DFT results

Within r2SCAN, cobalt monotelluride (space group P4/nmm, no. 129) is found to have a total magnetic moment per atom of 0.00 μ_B/atom.
Within r2SCAN, AgCuNiO4 (space group P2/m, no. 10) is found to have a G-modulus of 38 GPa and an elastic modulus (E) of 95 GPa.